Computed values

With GGA-PBEsol, we obtain for VWP2 (P-3m1) a resistivity times mean free path, ρλ (mean over directions) of 12.63 10⁻¹⁶ Ω m², a resistivity times mean free path, ρλ (in the basal plane) of 15.71 10⁻¹⁶ Ω m², a resistivity times mean free path, ρλ (along c) of 9.069 10⁻¹⁶ Ω m², a Poisson's ratio (Hill average) of 0.213, a longitudinal speed of sound in a polycrystal of 6.906 km/s and a transverse speed of sound in a polycrystal of 4.168 km/s. With GGA-PBEsol, we obtain for Sr₂PtZn intermetallic (R3m, No. 160) a resistivity times mean free path, ρλ (mean over directions) of 21.49 10⁻¹⁶ Ω m², a resistivity times mean free path, ρλ (in the basal plane) of 21.77 10⁻¹⁶ Ω m², a resistivity times mean free path, ρλ (along c) of 20.96 10⁻¹⁶ Ω m², a Poisson's ratio (Hill average) of 0.328, a longitudinal speed of sound in a polycrystal of 2.693 km/s and a transverse speed of sound in a polycrystal of 1.364 km/s. With GGA-PBEsol, we obtain for TiAl₂Si (titanium aluminum silicide) (I4̄m2, No. 119) a resistivity times mean free path, ρλ (mean over directions) of 42.52 10⁻¹⁶ Ω m², a resistivity times mean free path, ρλ (in the basal plane) of 36.79 10⁻¹⁶ Ω m², a resistivity times mean free path, ρλ (along c) of 61.75 10⁻¹⁶ Ω m², a Poisson's ratio (Hill average) of 0.188, a longitudinal speed of sound in a polycrystal of 8.286 km/s and a transverse speed of sound in a polycrystal of 5.135 km/s. With GGA-PBEsol, we obtain for MgVRu2 (P4/mmm) a resistivity times mean free path, ρλ (mean over directions) of 9.898 10⁻¹⁶ Ω m², a resistivity times mean free path, ρλ (in the basal plane) of 8.180 10⁻¹⁶ Ω m², a resistivity times mean free path, ρλ (along c) of 17.07 10⁻¹⁶ Ω m², a Poisson's ratio (Hill average) of 0.297, a longitudinal speed of sound in a polycrystal of 5.932 km/s and a transverse speed of sound in a polycrystal of 3.189 km/s. Calculations on SrCaAuGa intermetallic (R3m, No. 160) with GGA-PBEsol yield a resistivity times mean free path, ρλ (mean over directions) of 18.25 10⁻¹⁶ Ω m², a resistivity times mean free path, ρλ (in the basal plane) of 17.13 10⁻¹⁶ Ω m², a resistivity times mean free path, ρλ (along c) of 20.98 10⁻¹⁶ Ω m², a Poisson's ratio (Hill average) of 0.283, a longitudinal speed of sound in a polycrystal of 2.856 km/s and a transverse speed of sound in a polycrystal of 1.570 km/s. Calculations on MgPdInSn intermetallic (P3m1, No. 156) with GGA-PBEsol yield a resistivity times mean free path, ρλ (mean over directions) of 14.01 10⁻¹⁶ Ω m², a resistivity times mean free path, ρλ (in the basal plane) of 12.77 10⁻¹⁶ Ω m², a resistivity times mean free path, ρλ (along c) of 17.37 10⁻¹⁶ Ω m², a Poisson's ratio (Hill average) of 0.323, a longitudinal speed of sound in a polycrystal of 3.841 km/s and a transverse speed of sound in a polycrystal of 1.964 km/s. Calculations on YAuCu (I4mm) with GGA-PBEsol yield a resistivity times mean free path, ρλ (mean over directions) of 14.68 10⁻¹⁶ Ω m², a resistivity times mean free path, ρλ (in the basal plane) of 14.37 10⁻¹⁶ Ω m², a resistivity times mean free path, ρλ (along c) of 15.34 10⁻¹⁶ Ω m², a Poisson's ratio (Hill average) of 0.364, a longitudinal speed of sound in a polycrystal of 3.744 km/s and a transverse speed of sound in a polycrystal of 1.729 km/s. Calculations on BaPdAgGa intermetallic (R3m, No. 160) with GGA-PBEsol yield a resistivity times mean free path, ρλ (mean over directions) of 14.15 10⁻¹⁶ Ω m², a resistivity times mean free path, ρλ (in the basal plane) of 10.81 10⁻¹⁶ Ω m², a resistivity times mean free path, ρλ (along c) of 37.01 10⁻¹⁶ Ω m², a Poisson's ratio (Hill average) of 0.336, a longitudinal speed of sound in a polycrystal of 3.337 km/s and a transverse speed of sound in a polycrystal of 1.658 km/s. With GGA-PBEsol, we obtain for Y₂ScCu intermetallic (P4mm, No. 99) a resistivity times mean free path, ρλ (mean over directions) of 12.23 10⁻¹⁶ Ω m², a resistivity times mean free path, ρλ (in the basal plane) of 9.734 10⁻¹⁶ Ω m², a resistivity times mean free path, ρλ (along c) of 25.17 10⁻¹⁶ Ω m², a Poisson's ratio (Hill average) of 0.296, a longitudinal speed of sound in a polycrystal of 4.260 km/s and a transverse speed of sound in a polycrystal of 2.294 km/s. Calculations on CaPd₂Sn intermetallic (P4/mmm, No. 123) with GGA-PBEsol yield a resistivity times mean free path, ρλ (mean over directions) of 12.73 10⁻¹⁶ Ω m², a resistivity times mean free path, ρλ (in the basal plane) of 16.78 10⁻¹⁶ Ω m², a resistivity times mean free path, ρλ (along c) of 8.591 10⁻¹⁶ Ω m², a Poisson's ratio (Hill average) of 0.372, a longitudinal speed of sound in a polycrystal of 4.039 km/s and a transverse speed of sound in a polycrystal of 1.824 km/s. With r2SCAN meta-GGA, we obtain for RuNiGe (ruthenium nickel germanide) (P4/nmm, No. 129) a resistivity times mean free path, ρλ (mean over directions) of 18.09 10⁻¹⁶ Ω m², a resistivity times mean free path, ρλ (in the basal plane) of 17.23 10⁻¹⁶ Ω m² and a resistivity times mean free path, ρλ (along c) of 20.08 10⁻¹⁶ Ω m². With GGA-PBEsol, we obtain for CaLa₂Mg intermetallic (P4/mmm, No. 123) a resistivity times mean free path, ρλ (mean over directions) of 21.71 10⁻¹⁶ Ω m², a resistivity times mean free path, ρλ (in the basal plane) of 20.34 10⁻¹⁶ Ω m², a resistivity times mean free path, ρλ (along c) of 25.09 10⁻¹⁶ Ω m², a Poisson's ratio (Hill average) of 0.268, a longitudinal speed of sound in a polycrystal of 3.347 km/s and a transverse speed of sound in a polycrystal of 1.883 km/s. With GGA-PBEsol, we obtain for AuNi2Sn (P4/mmm) a resistivity times mean free path, ρλ (mean over directions) of 11.73 10⁻¹⁶ Ω m², a resistivity times mean free path, ρλ (in the basal plane) of 10.24 10⁻¹⁶ Ω m², a resistivity times mean free path, ρλ (along c) of 16.52 10⁻¹⁶ Ω m², a Poisson's ratio (Hill average) of 0.372, a longitudinal speed of sound in a polycrystal of 4.341 km/s and a transverse speed of sound in a polycrystal of 1.963 km/s. With GGA-PBEsol, we obtain for NbNi (P4/mmm) a resistivity times mean free path, ρλ (mean over directions) of 6.115 10⁻¹⁶ Ω m², a resistivity times mean free path, ρλ (in the basal plane) of 6.011 10⁻¹⁶ Ω m², a resistivity times mean free path, ρλ (along c) of 6.335 10⁻¹⁶ Ω m², a Poisson's ratio (Hill average) of 0.378, a longitudinal speed of sound in a polycrystal of 5.579 km/s and a transverse speed of sound in a polycrystal of 2.470 km/s. Calculations on PdNiSn₂ intermetallic (P4/mmm, No. 123) with GGA-PBEsol yield a resistivity times mean free path, ρλ (mean over directions) of 9.319 10⁻¹⁶ Ω m², a resistivity times mean free path, ρλ (in the basal plane) of 9.649 10⁻¹⁶ Ω m², a resistivity times mean free path, ρλ (along c) of 8.722 10⁻¹⁶ Ω m², a Poisson's ratio (Hill average) of 0.461, a longitudinal speed of sound in a polycrystal of 3.704 km/s and a transverse speed of sound in a polycrystal of 0.994 km/s. With GGA-PBEsol, we obtain for LaScZn2 (P4/mmm) a resistivity times mean free path, ρλ (mean over directions) of 11.88 10⁻¹⁶ Ω m², a resistivity times mean free path, ρλ (in the basal plane) of 9.982 10⁻¹⁶ Ω m², a resistivity times mean free path, ρλ (along c) of 19.15 10⁻¹⁶ Ω m² and a Poisson's ratio (Hill average) of 0.308. Calculations on AgCuZn₂ intermetallic (I4/mmm, No. 139) with GGA-PBEsol yield a resistivity times mean free path, ρλ (mean over directions) of 7.480 10⁻¹⁶ Ω m², a resistivity times mean free path, ρλ (in the basal plane) of 7.552 10⁻¹⁶ Ω m², a resistivity times mean free path, ρλ (along c) of 7.340 10⁻¹⁶ Ω m², a Poisson's ratio (Hill average) of 0.385, a longitudinal speed of sound in a polycrystal of 4.258 km/s and a transverse speed of sound in a polycrystal of 1.839 km/s. Calculations on YPdGa₂ intermetallic (R3̄m, No. 166) with GGA-PBEsol yield a resistivity times mean free path, ρλ (mean over directions) of 14.01 10⁻¹⁶ Ω m², a resistivity times mean free path, ρλ (in the basal plane) of 11.13 10⁻¹⁶ Ω m², a resistivity times mean free path, ρλ (along c) of 29.05 10⁻¹⁶ Ω m², a Poisson's ratio (Hill average) of 0.321, a longitudinal speed of sound in a polycrystal of 4.470 km/s and a transverse speed of sound in a polycrystal of 2.297 km/s. With GGA-PBEsol, we obtain for La₂YGe (lanthanum yttrium germanide) (P4/mmm, No. 123) a resistivity times mean free path, ρλ (mean over directions) of 12.67 10⁻¹⁶ Ω m², a resistivity times mean free path, ρλ (in the basal plane) of 13.05 10⁻¹⁶ Ω m², a resistivity times mean free path, ρλ (along c) of 11.98 10⁻¹⁶ Ω m², a Poisson's ratio (Hill average) of 0.247, a longitudinal speed of sound in a polycrystal of 3.720 km/s and a transverse speed of sound in a polycrystal of 2.155 km/s. Calculations on Ca₂PtPd intermetallic (P4/mmm, No. 123) with GGA-PBEsol yield a resistivity times mean free path, ρλ (mean over directions) of 18.82 10⁻¹⁶ Ω m², a resistivity times mean free path, ρλ (in the basal plane) of 27.53 10⁻¹⁶ Ω m², a resistivity times mean free path, ρλ (along c) of 11.53 10⁻¹⁶ Ω m², a Poisson's ratio (Hill average) of 0.334, a longitudinal speed of sound in a polycrystal of 3.732 km/s and a transverse speed of sound in a polycrystal of 1.864 km/s. Calculations on ZrPt₂Ag intermetallic (I4/mmm, No. 139) with GGA-PBEsol yield a resistivity times mean free path, ρλ (mean over directions) of 14.90 10⁻¹⁶ Ω m², a resistivity times mean free path, ρλ (in the basal plane) of 18.29 10⁻¹⁶ Ω m², a resistivity times mean free path, ρλ (along c) of 10.88 10⁻¹⁶ Ω m², a Poisson's ratio (Hill average) of 0.319, a longitudinal speed of sound in a polycrystal of 4.631 km/s and a transverse speed of sound in a polycrystal of 2.389 km/s. Calculations on IrRhSn₄ intermetallic (P4/mmm, No. 123) with r2SCAN meta-GGA (remark: doubtful) yield a resistivity times mean free path, ρλ (mean over directions) of 13.80 10⁻¹⁶ Ω m² and a resistivity times mean free path, ρλ (along c) of 15.60 10⁻¹⁶ Ω m². With GGA-PBEsol, we obtain for TiCu3In2 (P4/mmm) a resistivity times mean free path, ρλ (mean over directions) of 13.98 10⁻¹⁶ Ω m², a resistivity times mean free path, ρλ (in the basal plane) of 11.98 10⁻¹⁶ Ω m² and a resistivity times mean free path, ρλ (along c) of 20.99 10⁻¹⁶ Ω m². With GGA-PBEsol, we obtain for HfRhPtZn intermetallic (I4̄m2, No. 119) a resistivity times mean free path, ρλ (mean over directions) of 13.82 10⁻¹⁶ Ω m², a resistivity times mean free path, ρλ (in the basal plane) of 42.41 10⁻¹⁶ Ω m², a resistivity times mean free path, ρλ (along c) of 5.887 10⁻¹⁶ Ω m², a Poisson's ratio (Hill average) of 0.336, a longitudinal speed of sound in a polycrystal of 4.560 km/s and a transverse speed of sound in a polycrystal of 2.265 km/s. Calculations on MgScNi (I4mm) with GGA-PBEsol yield a resistivity times mean free path, ρλ (mean over directions) of 12.16 10⁻¹⁶ Ω m², a resistivity times mean free path, ρλ (in the basal plane) of 14.03 10⁻¹⁶ Ω m², a resistivity times mean free path, ρλ (along c) of 9.591 10⁻¹⁶ Ω m², a Poisson's ratio (Hill average) of 0.272, a longitudinal speed of sound in a polycrystal of 5.320 km/s and a transverse speed of sound in a polycrystal of 2.978 km/s. Calculations on VCuGa₂ intermetallic (P4/mmm, No. 123) with GGA-PBEsol yield a resistivity times mean free path, ρλ (mean over directions) of 16.78 10⁻¹⁶ Ω m², a resistivity times mean free path, ρλ (in the basal plane) of 17.51 10⁻¹⁶ Ω m², a resistivity times mean free path, ρλ (along c) of 15.49 10⁻¹⁶ Ω m², a Poisson's ratio (Hill average) of 0.272, a longitudinal speed of sound in a polycrystal of 5.704 km/s and a transverse speed of sound in a polycrystal of 3.192 km/s. With GGA-PBEsol, we obtain for NiAu₂Zn intermetallic (P4mm, No. 99) a resistivity times mean free path, ρλ (mean over directions) of 8.985 10⁻¹⁶ Ω m², a resistivity times mean free path, ρλ (in the basal plane) of 9.101 10⁻¹⁶ Ω m², a resistivity times mean free path, ρλ (along c) of 8.761 10⁻¹⁶ Ω m², a Poisson's ratio (Hill average) of 0.429, a longitudinal speed of sound in a polycrystal of 3.664 km/s and a transverse speed of sound in a polycrystal of 1.288 km/s. Calculations on ZrTa (P4/nmm) with GGA-PBEsol yield a resistivity times mean free path, ρλ (mean over directions) of 6.804 10⁻¹⁶ Ω m², a resistivity times mean free path, ρλ (in the basal plane) of 5.762 10⁻¹⁶ Ω m², a resistivity times mean free path, ρλ (along c) of 10.66 10⁻¹⁶ Ω m², a Poisson's ratio (Hill average) of 0.335, a longitudinal speed of sound in a polycrystal of 4.112 km/s and a transverse speed of sound in a polycrystal of 2.048 km/s. With GGA-PBEsol, we obtain for Nb₂SiP (P4mm, No. 99) a resistivity times mean free path, ρλ (mean over directions) of 13.75 10⁻¹⁶ Ω m², a resistivity times mean free path, ρλ (in the basal plane) of 10.70 10⁻¹⁶ Ω m², a resistivity times mean free path, ρλ (along c) of 31.99 10⁻¹⁶ Ω m², a Poisson's ratio (Hill average) of 0.266, a longitudinal speed of sound in a polycrystal of 6.536 km/s and a transverse speed of sound in a polycrystal of 3.691 km/s. Calculations on TiAuZn intermetallic (P4mm, No. 99) with GGA-PBEsol yield a resistivity times mean free path, ρλ (mean over directions) of 8.483 10⁻¹⁶ Ω m², a resistivity times mean free path, ρλ (in the basal plane) of 7.125 10⁻¹⁶ Ω m² and a resistivity times mean free path, ρλ (along c) of 13.71 10⁻¹⁶ Ω m². Calculations on ScHfIr2 (I4/mmm) with GGA-PBEsol yield a resistivity times mean free path, ρλ (mean over directions) of 12.41 10⁻¹⁶ Ω m², a resistivity times mean free path, ρλ (in the basal plane) of 25.19 10⁻¹⁶ Ω m², a resistivity times mean free path, ρλ (along c) of 6.164 10⁻¹⁶ Ω m², a Poisson's ratio (Hill average) of 0.334, a longitudinal speed of sound in a polycrystal of 4.479 km/s and a transverse speed of sound in a polycrystal of 2.235 km/s. With GGA-PBEsol, we obtain for CaYS2 (R-3m) a resistivity times mean free path, ρλ (mean over directions) of 16.44 10⁻¹⁶ Ω m², a resistivity times mean free path, ρλ (in the basal plane) of 14.57 10⁻¹⁶ Ω m², a resistivity times mean free path, ρλ (along c) of 22.11 10⁻¹⁶ Ω m², a Poisson's ratio (Hill average) of 0.235, a longitudinal speed of sound in a polycrystal of 6.272 km/s and a transverse speed of sound in a polycrystal of 3.692 km/s.